| Crystal | System | Theory | Remark | Result |
|---|---|---|---|---|
| CCN* → C2* + N* step on the Si-terminated IrSi(011) slab (axes b < a < c) | - | rev-vdW-DF2 | not checked against measurements | ΔrE for separately adsorbed species 1.38 eV |
| OH-terminated amorphous SiO2 (4.1 OH nm⁻²) | reaction O-H* + Mo(NtBu)2(NMe2)2 → O-Mo(NtBu)(NHtBu)(NMe2)2* (Mo(NtBu)2(NMe2)2 = bis(tert-butylimido)bis(dimethylamido)molybdenum), 1.45 nm² supercell | rev-vdW-DF2//r2SCAN+rVV10 | not checked against measurements; one patch of a glass that a learned potential made; the reference surface relaxed to a lower form; the slab has a lower form | final-state energy with products adsorbed, relative to reactants at infinite separation -1.54 eV |
| amorphous Si3N4 with 4.3 NH2 and 4.3 NH per nm² | etch step (*N)3Si(NH2) + HF(g) + HF(g) → (*N)2SiF(NH2) + *NH + HF(g) (HF breaking the Si-N back bond, with a second HF as the proton's relay), one Si at the site coordinated before the step to N at 1.73, 1.73, 1.79 and 1.79 Å, 1.16 nm² simulation cell | RPBE//r2SCAN+rVV10 | not checked against measurements; its edge-sharing tetrahedra may be unusually reactive; one patch of a glass that a learned potential made; one site of one small amorphous model; the surface is metastable, as it has a lower form | reaction energy from the separated reactants to the separated products -1.51 eV; reaction energy with products still adsorbed, relative to the separated reactants -1.94 eV; desorption energy of the product molecule 0.43 eV |
| the reaction CH2CHCHC* + O* → CHCHCHC* + OH* on Ru(10-11) | - | optB88-vdW//rev-vdW-DF2 | not checked against measurements | ΔrE for separately adsorbed species 0.21 eV |
| CCCCC(ads) → CCCC(ads) + C(ads) on Rh(211) | - | optB88-vdW//rev-vdW-DF2 | not checked against measurements | ΔrE for separately adsorbed species -0.82 eV |
| the reaction AlH(iPr-amd)* → AlH* + iPr-amd* on Cu(111) | iPr-amd: N,N'-diisopropylacetamidinate | rev-vdW-DF2 | this method puts whole depositions too far uphill | ΔrE for separately adsorbed species 1.48 eV |
| amorphous Al2O3 | reaction Al-O + H2S → Al-SH + H-O of one molecule with one Al-O bond, at one 1.82 Å bond picked as typical, with the attacked Al bonded to 5 O, and the leaving O to 3 Al at angles of 118° and 132° to the bond | r2SCAN+rVV10 | this method missed its lab check on reaction energies; a learned potential made the glass; other bonds change too; the search is unsure in glasses with a metal; the attacked bond doesn't fully break; includes a lasting rearrangement of the glass | energy of the product minus that of the free molecule plus the empty glass 2.98 eV |
| elementary step *MoI → *Mo + *I on Mo(321) | - | RPBE//rev-vdW-DF2 | this method puts whole depositions too far uphill | ΔrE for separately adsorbed species 0.13 eV |
| elementary step *CH2C(O)CHCC → *CH2CCHCC + *O over Sc/Si-terminated ScSi(010) (lattice parameters ordered c < a < b) | - | rev-vdW-DF2 | not checked against measurements; the program warned about an electronic state | ΔrE for separately adsorbed species 0.00 eV |
| surface reaction Mo(NH3)F6(ads) → Mo(NH2)F6(ads) + H(ads) on the Mo/N-terminated (001) plane of β-Mo2N | - | rev-vdW-DF2 | this method puts whole depositions too far uphill | ΔrE for separately adsorbed species 0.19 eV |
| reaction Ru(Me-amd)2* → Ru(CH3NC(CH3)NCH2)(Me-amd)* + H* on Al-terminated RuAl(100) | Me-amd: N,N'-dimethylacetamidinate | r2SCAN+rVV10//rev-vdW-DF2 | this method puts whole depositions too far uphill | ΔrE for separately adsorbed species 0.15 eV |
| otherwise H-covered Si(001)-2×1 with unrebonded SB steps | reaction PH2* + H* → PH* + H2(g) (elimination from an adsorbed fragment; the group's H leaves with the other site's H, and its P atom bonds to that site) at two neighbouring atoms of a step's edge (Si-PH2 and Si-H), 4.73 nm² cell | HSE06-D3(BJ)//r2SCAN+rVV10 | not checked against measurements | E_rxn to fully separated products 1.24 eV; ΔEr to the adsorbed product state, prior to desorption 1.16 eV; desorption energy E_des (gaseous product) 0.08 eV |
| MgF2(110) | ligand transfer F* + SiCl2(CH3)2 → Cl* + SiFCl(CH3)2, which hands Cl to a top Mg atom (originally bonded to 5 F), 1.58 nm² surface cell | r2SCAN+rVV10 | not checked against measurements; the ligand ends on another atom | reaction energy from the separated reactants to the separated products -0.12 eV; desorption energy of the product molecule 0.83 eV |
| otherwise H-covered Si(001)-2×1, with its top two layers of Ge | reaction Cl* + H* → HCl(g) (recombinative desorption) with one atom from each of two neighbouring top atoms that aren't dimerised (GeH-Cl and GeH-H), 2.36 nm² surface cell | ωB97M-V//r2SCAN+rVV10 | not checked against measurements | E_rxn to fully separated products 0.53 eV |
| OH-terminated amorphous HfO2 (6.7 OH nm⁻²) | reaction O-H* + Ru(EtCp)2 → O-Ru(EtCp)* + EtCpH (Ru(EtCp)2 = bis(ethylcyclopentadienyl)ruthenium) at a full inhibitor layer of acetic acid (bound by AcOH + OH* → C2H3O2* + H2O; 6.7 per nm²), less one molecule per cell,, 1.19 nm² supercell | ωB97M-V//r2SCAN+rVV10 | not checked against measurements; a surface atom is drawn up, over an unknown barrier; one patch of a glass that a learned potential made; other bonds change too | final-state energy with products adsorbed, relative to reactants at infinite separation 1.53 eV; reaction energy from the separated reactants to the separated products 2.64 eV |
| otherwise clean GaN(10-10) | reaction CH3* + H* → CH4(g) (recombinative desorption) at two top atoms that surface each other across a trough (Ga-CH3 and N-H), 1.32 nm² cell | RPBE//r2SCAN+rVV10 | not checked against measurements | E_rxn to fully separated products 0.57 eV; ΔEr to the adsorbed product state, prior to desorption 0.69 eV; desorption energy E_des (gaseous product) -0.11 eV |
| porous low-k organosilicate glass (SiCOH) with two methyl groups per three Si atoms (simulated as Si27C18O45H54) | reaction Si-CH3 + HF → Si-F + CH4 of one molecule with one Si-CH3 bond, one bond chosen as representative, 1.84 Å long, coordination 3 O + 1 C at the attacked Si and 3 H + 1 Si at the leaving C, angles to the bond at that C 110°, 111°, 112° | r2SCAN+rVV10 | this method missed its lab check on reaction energies; the glass is a bond-switching model | overall reaction energy from the separated molecule and glass to the reacted glass and gaseous by-product (negative if exothermic) -1.58 eV |
| elementary step CHCHNH2* + * → CHCHNH* + H* on NiSi2(111) with Si termination | - | optB88-vdW//rev-vdW-DF2 | not checked against measurements | ΔrE for separately adsorbed species -0.47 eV |
| W(110) (clean surface) | reaction Mo(CO)6 → Mo(CO)5* + CO* at a full inhibitor layer of 1,2,4-triazole (bound by triazole → C2H3N3*; 2.7 per nm²), less one molecule per cell,, 1.48 nm² supercell | rev-vdW-DF2//r2SCAN+rVV10 | not checked against measurements | final-state energy with products adsorbed, relative to reactants at infinite separation -3.89 eV |
| decomposition of adsorbed Al(CH3CH(CH2)CH3)3I to adsorbed Al(CH3CH(CH2)CH3)3 and adsorbed I on Al3Sc(111) terminated by both Al and Sc | - | RPBE//rev-vdW-DF2 | this method puts whole depositions too far uphill; an adsorbate has partly split | ΔrE for separately adsorbed species -0.17 eV |
| bare C54-TiSi2(001) | reaction Hf(NEtMe)4 → C12H31HfN4* + H* (by C-H scission, with further changes of bonds; Hf(NEtMe)4 = tetrakis(ethylmethylamido)hafnium), 1.57 nm² cell | rev-vdW-DF2//r2SCAN+rVV10 | not checked against measurements; other bonds change too; the slab has a lower form | final-state energy with products adsorbed, relative to reactants at infinite separation -2.22 eV |
| reaction CH4* → CH3* + H* on Ru/Si-terminated CsCl-type RuSi(110) | - | rev-vdW-DF2 | not checked against measurements | ΔrE for separately adsorbed species 0.52 eV |
| the reaction Ni(EtCp)2* → Ni(cyclo[C(CHCH3)CHCHCHCH])(EtCp)* + H* on Ni/Si-terminated NiSi(111) | - | r2SCAN+rVV10//rev-vdW-DF2 | this method puts whole depositions too far uphill | ΔrE for separately adsorbed species -1.93 eV |
| bond scission of adsorbed OOH that gives OH* and O* on iridium (111) | - | optB88-vdW//rev-vdW-DF2 | not checked against measurements | ΔrE for separately adsorbed species -2.56 eV |